Calculated properties

crystal; space group; case; theory; remark; result
a-As2Se3; -; one NO molecule, deepest energy well in a single cell, centered 2.76 Å from the closest atom of the undisturbed matrix, with a closest contact of 2.90 Å between N and Se; PBE0-D3(BJ) on r2SCAN+rVV10 geometries; "not checked against measurements; a learned potential made the glass; the search can miss sites where the gas takes an electron or reacts"; solution energy (relative to the free gas, negative if bound) -0.23 eV
NbSi2; P6_222, hexagonal; Ru_Nb defect, rich limits from the elemental reference phases or the onset of spontaneous vacancy formation, neglecting secondary compound phases; r²SCAN; not checked against measurements; "heat of solution of bulk ruthenium at the Nb-rich limit 0.85 eV; heat of solution of bulk ruthenium at the Si-rich limit -0.76 eV"